Within r2SCAN with HSE06 band edges, N on O's site in BaGeSi3O9 (P-6c2) (site 6k at 0.41 0.26 0.25) is found to have a free-to-bound emission linewidth at 300 K (electron capture in charge state 0) of 0.84 eV.